DFT results

When the reaction Ru(dmpd)* + H* → Ru* + Hdmpd* on Ru(10-15) (Hdmpd: 2,4-dimethyl-1,3-pentadiene, dmpd: 2,4-dimethylpentadienyl) is calculated with rev-vdW-DF2 (remark: this method missed its lab check; the saddle is only one stage's, and another may be higher; DFT didn't follow the whole path), the E<sub>act</sub> vs. separately adsorbed reactants is 1.29 eV. We ran B2GP-PLYP-D3(BJ)//ωB97X-D3(BJ) on the reaction PbOF<sub>2</sub>(g) + e⁻ → PbOF⁺(g) + F(g) + 2e⁻ (remark: not checked against measurements; a ground state's spin is unsure) and found that its 0 K thermochemical threshold energy is 12.09 eV. We ran dielectric-dependent range-separated hybrid r²SCAN on NH on Se's site in free-standing monolayer 2H-MoSe2 and found that its most stable charge state for E<sub>F</sub> at midgap is 0.00 e and its sole thermodynamically stable charge is 0.00 e. When Ti:HfO<sub>2</sub> in the antipolar Pbca phase, 9.38 cation% Ti (zero external stress, random alloy modelled by one Hf<sub>29</sub>Ti<sub>3</sub>O<sub>64</sub> SQS) is calculated with HSE06 on r²SCAN+rVV10 geometries (remark: not checked against measurements), the theoretical band gap (counting any defect levels) is 4.65 eV. We ran scalar-relativistic MP2 on an isolated pair of neutral Nb and Os atoms (lowest electronic state found, relative to the separate atoms) (remark: not checked against measurements) and found that its E<sub>int</sub> at R = 0.4 Å is 7172.7 eV, its E<sub>int</sub> at R = 0.45 Å is 5015.7 eV, its E<sub>int</sub> at R = 0.5 Å is 3534.7 eV, its E<sub>int</sub> at R = 0.6 Å is 1880.7 eV, its E<sub>int</sub> at R = 0.7 Å is 1077.3 eV and its E<sub>int</sub> at R = 0.8 Å is 633.3 eV. When I/Al(110) with 13.3 I atoms nm⁻² adsorbed on the originally clean surface (surface unit cell of 0.90 nm²) is calculated with r²SCAN+rVV10 (remark: a rebuilt layer, which a real surface needn't reach), the avg. Bader partial charge prior to modification, surface Al binding 1 added I is 0.00 e, the final-state mean Bader charge of surface aluminum bonded to 1 added I is 0.06 e, the mean Al–Al back-bond length before modification, for back bonds that stay intact, surface Al bonded to 1 of the added I is 2.813 angstrom and the mean Al–Al back-bond length after modification, intact back bonds of surface Al bonded to 1 added I is 2.753 angstrom. We ran r²SCAN+rVV10//rev-vdW-DF2 on the surface reaction BO(ads) → B(ads) + O(ads) on Rh(111) (remark: the same calculation in rev-vdW-DF2 missed its lab check; the slab's lower magnetic state isn't used) and found that its activation energy from the adsorbed reactant is 2.20 eV. When the surface reaction CH<sub>2</sub>N_ads → CH<sub>2</sub>_ads + N_ads on single-crystal W(110) is calculated with harmonic transition-state theory on rev-vdW-DF2 (remark: this method missed its lab check on barriers), the log10 k<sub>f</sub>(200 °C) in s⁻¹ is 4.5, the log10 k<sub>f</sub>(300 °C) in s⁻¹ is 6.0, the log10 k<sub>f</sub>(400 °C) in s⁻¹ is 7.1 and the log10 of the backward rate constant in site⁻¹ s⁻¹ at 300 °C and unit coverages is -2.0. We ran ωB97X-D3(BJ) on gaseous NbF2 (name: niobium difluoride) and found that its zero point energy (ZPE) is 0.087 eV. We ran RPBE//r²SCAN+rVV10 on the etch reaction 1/2 Al2O3(s) + 3 H(Me2amd)(g) → Al(Me2amd)3(g) + 1.5 H2O(g) (Me2amd = N,N'-dimethylacetamidinate) of solid Al<sub>2</sub>O<sub>3</sub> (R-3c) (remark: only r2SCAN+rVV10 has a lab check's verdict) and found that its net reaction energy per atom removed is 1.40 eV. We ran B3LYP-D4/C-PCM on the first intermediate in the aqueous cleavage of the Si-O bond of SiF3-OSi(OH)3 (a cluster model of SiO2) by F⁻ (3 further explicit waters, etchant at 1 mol/L, associative path; at this point: adduct) and found that its Si-O bond distance (bond to the leaving group) is 1.645 angstrom. We ran r²SCAN+rVV10 on the P42/nmc tetragonal modification of ZrO<sub>2</sub> (lattice-matched to the polar phase's (111) plane under +1% biaxial strain, in its own preferred orientation by energy) (remark: this method missed its lab check) and found that its mean static dielectric constant at fixed strain is 53.3, its clamped out-of-plane static dielectric constant, with the fourfold axis tilted about 55° from the normal is 40.4, its lowest principal clamped static permittivity ε^S is 17.8, its intermediate principal static κ at fixed strain is 54.2 and its largest principal static dielectric constant at fixed strain is 87.8. When an O atom (bonded to 1 Ga and 2 Zn; 3.14 Å from the defect) at an O vacancy (charge 0; the missing O was bonded to 1 In, 2 Ga and 1 Zn; nearest metals Ga at 1.6 Å, Ga at 1.7 Å, Zn at 1.8 Å, In at 2.8 Å and Ga at 3.2 Å) in a-In–Ga–Zn–O with cation ratio In:Ga:Zn = 1:3:6 is calculated with HSE06 on r²SCAN geometries (remark: such values missed their lab check; a learned potential made the glass), the C_Q(¹⁷O) is 5.58 MHz. When the reaction [C8H10N]* + Ru(EtCp)2 → EtCp* + [C8H10N]Ru(EtCp)* (Ru(EtCp)2 = bis(ethylcyclopentadienyl)ruthenium) at a full inhibitor layer of N,N-dimethylaniline (bound by PhNMe2 → C8H10N* + ½ H2; 2.2 per nm²), less one molecule per cell, on clean TiN(100) surface (surface cell area 1.78 nm², p = 10 Pa) is calculated with transition-state theory on r²SCAN+rVV10 (remark: not checked against measurements; from a constrained structure, not a true saddle; its electronic state is in doubt; with estimated vibrations), the log10 of the frequency factor for reaction of the adsorbed molecule in s⁻¹ at 250 °C is 13.5 and the decadic logarithm of the rate coefficient in s⁻¹ for reaction out of the adsorbed state at 250 °C is -40.0. When an O atom (in ClMoO2; bonded to Mo) of reacted MoO2Cl2 (split into ClMoO2 (on Hf and O) and Cl (on Hf)) on HfO<sub>2</sub>(001) (monoclinic, clean surface) (surface concentration Γ = 0.95 nm⁻²) is calculated with r²SCAN ΔSCF on r²SCAN+rVV10 geometries (remark: not checked against measurements; the surface is metastable, as it has a lower form; other products may be lower), the O 1s binding energy shift relative to O bonded to Mo in gas-phase MoO<sub>2</sub>Cl<sub>2</sub> is -2.02 eV, the initial-state component of the O 1s binding energy shift with respect to O bound to Mo in gaseous MoO<sub>2</sub>Cl<sub>2</sub> is -0.57 eV and the screening contribution to the O 1s binding energy shift with respect to O bound to Mo in gaseous MoO<sub>2</sub>Cl<sub>2</sub> is -1.45 eV. We ran HSE06 on r²SCAN+rVV10 geometries on polar orthorhombic (Pca21) Hf0.5Zr0.5O2 with Sn on 6.25% of the cation sites (stress-free, one quasi-random Hf15Zr15Sn2O64 cell, uniform polarization reversal with the polar and spacer layers swapping roles) (remark: not checked against measurements; may be too low, as this method's own top may lie elsewhere; another path to the same state is lower) and found that its barrier height for polarization switching is 27.2 meV per formula unit.